DFT results

DD-PBE0 on HSE06 geometries predicts that the iron-vacancy pair (FeGa–VN) in wurtzite GaN (charge +1, spin 5/2, about Cs symmetry, nucleus: Ga with 4 N at 1.94 to 1.95 Å, 3.19 Å from the atom with the most spin, mean of 2 alike) (remark: the isotropic part lacks core polarization) has an A_iso(⁶⁹Ga) of 8.82 MHz and a dipolar hyperfine coupling T(⁶⁹Ga) (A∥ = A_iso + 2T) of 1.31 MHz.